First-principles data

When L10 AgPd is calculated with MACE-MPA-0 (machine-learned potential), the polycrystalline shear wave velocity is 1.863 km/s and the Debye characteristic temperature from elastic data is 243.8 K.